At the HSE06 level, the point defect Al_In in YCo₂In (space group Pmma, no. 51) (1/8 substitution) (remark: doubtful: it includes the strain energy of another functional's geometry) shows an energy of substitution of 0.09 eV. According to SevenNet-l3i5 (machine-learned potential), the point defect Si_Al (next to 4 P) in ordered In₀.₂₅Al₀.₇₅P₀.₇₅Sb₀.₂₅ (space group R3m, no. 160) (1/12 substitution) has an energy of substitution of 1.23 eV. At the MACE-MPA-0 (machine-learned potential) level, Sc substituting for Ca (next to 12 Al and 4 Ca) in Ca3YAl8 (space group P3m1) (1 in 9) shows an energy of substitution of -0.14 eV. According to r2SCAN+SOC, Si substituting for Sb (4-fold site) in LaCuPdSb2 (space group Cmme) (1 in 12) (remark: doubtful: it includes the strain energy of another functional's geometry) has an energy of substitution of 0.12 eV. At the PET-OMAD-S+D3(BJ) (machine-learned potential) level, the point defect I_Se (site 1 of 2) in ordered HfS₁.₂Se₀.₈ (space group C2/m, no. 12) (1/12 substitution) shows an energy of substitution of -0.21 eV. At the PBEsol level, the point defect In_Zn in ordered Mg₀.₅Zn₀.₅Sc₂O₄ (space group R3m, no. 160) (1/4 substitution) shows an energy of substitution of 1.54 eV. According to AM05, the point defect Pb_Bi in Sr₃Pd₄Bi₂Sb₂ (space group P-3m1, no. 164) (1/8 substitution) (remark: doubtful: it includes the strain energy of another functional's geometry) has an energy of substitution of 0.05 eV. According to SG4, Pb substituting for Mg in Ba2MgAl7 (space group P-4m2) (1 in 4) has an energy of substitution of 0.01 eV. At the rVV10 level, the point defect Sb_Pb (site 1 of 4) in ordered PbS₀.₇₅Te₀.₂₅ (space group Pm, no. 6) (1/16 substitution) shows an energy of substitution of 1.09 eV. According to LDA, the point defect B_C in MgHf₂C (space group R3m, no. 160) (1/7 substitution) (remark: doubtful: it includes the strain energy of another functional's geometry) has an energy of substitution of 1.22 eV. According to r2SCAN, the point defect P_Te in Na₃TeH (space group P6₃/mmc, no. 194) (1/6 substitution) has an energy of substitution of 3.20 eV. At the HSE06 level, the point defect P_O in α-BeO (1/36 substitution) (remark: doubtful: it includes the strain energy of another functional's geometry) shows an energy of substitution of 11.68 eV.